Formula  Space group  Case  Functional  Remark  Result
Bi5Sb7  #8  -  MACE-MPA-0 (machine-learned potential)  without LO-TO splitting  top optical phonon 144 cm-1
In5GaN6  R3  O substituting for N (site 4 of 4), 1 in 12  BEEF-vdW  -  substitution energy -2.47 eV
Al7Ti6  #166  germanium-on-aluminum substitution (GeAl) (6-fold site), substituted fraction x = 1/28  HSEsol  -  density of states within about 0.4 eV of the Fermi level 0.382 states/eV per atom
(100) ScSrP surface  #129  16.6 Å thick film  DFT-r2SCAN  -  mean distance to the nearest neighbour 2.821 Å; distance between the film's outermost nuclei 15.21 Å; shortest distance between two atoms 2.563 Å